crystal, space group, expt., method, result
tetragonal LiFe2P2, I4/mmm, -, GGA-PBE, density 4.70 g/cm³; energy above competing phases 30 meV/atom; cohesive energy 4.30 eV/atom; states at Fermi level 0.77 per eV per atom
monoclinic yttrium oxide, C2/m, "density 5.41 g/cm³ (monoclinic, theoretical (X-ray) density); Y2O3 (Ia-3): cohesive energy 7.257 eV per atom (heats of formation)", r²SCAN, density 5.45 g/cm³; energy above competing phases 34 meV/atom; cohesive energy 7.19 eV/atom